orthorhombic Au3 P1 S4 (Pmn2_1) / AM05+U / electron effective mass: 0.46 m_e